Crystal & Symmetry & System & Theory & Remark & Result \\
\hline
thermal-mode ALD Ru on Ru(0001) (precursor: RuH2(PF3)4, co-reactant: (CH3)2NNH2) & - & doses: 10 Pa for 2 s then 100 Pa for 10 s, with 5 s purges & a mean-field microkinetic model on optB88-vdW//rev-vdW-DF2 (worse than guessing on published processes) & this model missed its lab check; no growth of Ru, with solid C favoured; that may be false, as this functional puts deposition too far uphill & net per-cycle Ru growth at 100 °C 0.10 atoms/nm² \\
ScRhGe (scandium rhodium germanide) & Pnma, No. 62 & r2SCAN structure, axes b < a < c & PBEsol & - & ρ₀λ product along a (constant mean free path approximation) 33.6 ×10⁻¹⁶ Ω m²; b-axis ρ₀λ figure of merit in the constant-mean-free-path approximation 19.9 ×10⁻¹⁶ Ω m²; (ρ₀λ)_c, constant mean free path 28.5 ×10⁻¹⁶ Ω m²; ρλ product (constant mean free path, from the direction-averaged conductivity) 26.1 ×10⁻¹⁶ Ω m² \\
Si(100)-(2×1), with one F on each dimer atom & - & etch step F2(g) → F (on a further Si and a further Si) + F (on the site's neighbour Si), with the surface's Si-Si parted (the first reaction of F2 near the Si-Si dimer bond of (*Si)2(*SiF)SiF; biaxially strained by -2%), 1.14 nm² cell & HSE06-D3(BJ)//r2SCAN+rVV10 & not checked against measurements & reactant adsorption energy (negative if bound) -0.04 eV; energy of the product state with respect to the non-interacting reactants -6.38 eV \\
gaseous [Al(SiH3)3]2 & - & - & PBE0-D3(BJ) & - & d_min(Al-Si), central atom to ligand 2.444 angstrom; longest Al-Si bond length, centre to ligand 2.627 angstrom; q_IAO of the central Al 0.03 e; q_Bader(Al), central atom 1.89 e; distance between the two central atoms 2.697 angstrom \\
clean α-Al2O3(0001) surface & - & N atom (bonded to H, N and C; donating an H bond to O) of intact adsorbed benzotriazole, coverage 0.73 per nm² & r2SCAN+rVV10 & - & internuclear distance of the nitrogen-hydrogen bond 1.08 angstrom; d(N–N) 1.35 angstrom; internuclear distance of the nitrogen-carbon bond 1.35 angstrom; d(H···O) of the donated H-bond 1.58 angstrom; perpendicular height above the outermost heavy atom of the adsorbate-free substrate 2.2 angstrom \\
non-crystalline InGaZnO4 & - & Zn atom (bonded to 5 O; 3.87 Å from the defect) at an O vacancy (charge 0; the missing O was bonded to 2 In, 1 Ga and 1 Zn; nearest metals In at 2.0 Å, In at 2.1 Å, Ga at 2.4 Å, Zn at 2.4 Å and In at 3.2 Å) & r²SCAN & such values missed their lab check; a learned potential made the glass & ⁶⁷Zn quadrupole coupling constant (C_Q) -9.2 MHz; asymmetry parameter η of the electric field gradient tensor 0.75 \\
amorphous indium gallium zinc oxide (In:Ga:Zn = 4:2:3 in atomic ratio) with interstitial oxygen & - & charge -1, with O bonded to Zn at 1.98 Å, In at 2.17 Å, In at 2.32 Å, In at 2.57 Å & r²SCAN & a learned potential made the glass & Bader partial charge on that oxygen -1.05 e \\
SiMe2Cl2 adsorbed on fluorinated monoclinic HfO2(-111), with 18.3 F per nm² & - & coverage 0.76 per nm², intact & r2SCAN+rVV10 & the surface is metastable, as it has a lower form & length of the shortest adsorbate-to-surface Cl-Hf bond 3.26 angstrom; largest-magnitude change in Si-Cl bond length on adsorption (signed) 0.048 angstrom \\
a-SiO2 with an OH site density of 4.1 sites/nm² & - & reaction [C4H9O3P]H* + Hf(OtBu)4 → [C4H9O3P]Hf(OtBu)3* + tBuOH (Hf(OtBu)4 = tetrakis(tert-butoxo)hafnium) at a full inhibitor layer of butylphosphonic acid (bound by BuPO3H2 + OH* → PC4H10O3* + H2O; 3.4 per nm²), 1.45 nm² cell, gas at 10 Pa & transition-state theory on ωB97M-V//r2SCAN+rVV10 & not checked against measurements; from a constrained structure, not a true saddle; one patch of a glass that a learned potential made; the slab has a lower form; the top may be a constrained point on the way into the layer; with estimated vibrations & log10 of the probability of reaction per gas-surface collision at 250 °C -4.2 \\
Al(110) slab, initially bare, with S surface coverage of 13.3 atoms per square nanometre & - & reaction H2S(g) → S(surface) + H2(g), 0.90 nm² cell & r2SCAN+rVV10 & this method missed its lab check; a rebuilt layer, which a real surface needn't reach & integral reaction energy at this coverage, averaged from zero coverage -1.88 eV \\
zinc oxide (ZnO) & - & Ga_Zn-V_Zn pair, charge 0, spin 1/2, about C1 symmetry, nucleus: O with 4 Zn at 1.96 to 1.99 Å, 3.01 Å from the atom with the most spin, the lower in isotropic coupling's size of 2 such & PBEsol on HSE06 geometries & - & isotropic ¹⁷O HFCC -1.13 MHz; anisotropic ¹⁷O hyperfine coupling constant b (A∥ = a + 2b) -6.52 MHz; ¹⁷O quadrupole coupling constant -0.55 MHz; local spin population from Voronoi analysis 0.038 electrons \\
bare Mo(110) & - & reaction Hthd → C11H19O2* + H* (by C-H scission; Hthd = 2,2,6,6-tetramethyl-3,5-heptanedione (enol)), 1.54 nm² cell & RPBE//r2SCAN+rVV10 & not checked against measurements & energy change from isolated reactants to adsorbed products, surface annealed 0.04 eV \\